DFT results

With r²SCAN+rVV10, we obtain for Cu(OH)F (space group P21/c) (at 300 K) a frequency ω at which the normalized cumulative κL reaches 50% of 58 cm^-1 and a frequency ω at which the normalized cumulative κL reaches 90% of 133 cm^-1.